Formula  Space group  Theory  Remark  Enthalpy of formation [eV/atom]
ScVC2  R-3m  GGA-PBE  -  -0.51
Na6AsPSe8  P-4, no. 81  revPBE  -  -0.77
ordered In0.25Ga0.5Al0.25Sb0.5As0.5  Cm, no. 8  GGA-PBEsol  doubtful: it includes the strain energy of another functional's geometry  -0.18
Mg7ZnS6SeTe  Cm  GGA-PBE  -  -1.25
InGaO3  R3c, no. 161  LDA  doubtful: it includes the strain energy of another functional's geometry  -2.01
SbAsP2  P1, no. 1  PBE+D3  doubtful: it includes the strain energy of another functional's geometry  0.12
ordered CdTe0.25Se0.5S0.25  P-42m, no. 111  rSCAN  doubtful: it includes the strain energy of another functional's geometry  -0.69
ordered ZrSi0.5Ge0.5  P2_1/m, no. 11  rev-vdW-DF2  doubtful: it includes the strain energy of another functional's geometry  -0.90
Sc2AsPO8  I-4m2, no. 119  r²SCAN  -  -2.85
TiGe2O6  C2/c, no. 15  SevenNet-l3i5 (machine-learned potential)  -  -2.08
Co3Au  Pm-3m, no. 221  GGA-PBE  doubtful: it includes the strain energy of another functional's geometry  0.19
NbAs2  C2/m, no. 12  LDA  doubtful: it includes the strain energy of another functional's geometry  -0.58
Ta2PdSe6  C2/m, no. 12  LDA  doubtful: it includes the strain energy of another functional's geometry  -0.66
Sr2CuO4  I4/mmm, no. 139  r²SCAN  doubtful: it includes the strain energy of another functional's geometry  -2.03
YIn2N3  Cmcm  r²SCAN  -  -0.62
C3Si  R3m, no. 160  PW91  doubtful: it includes the strain energy of another functional's geometry  0.41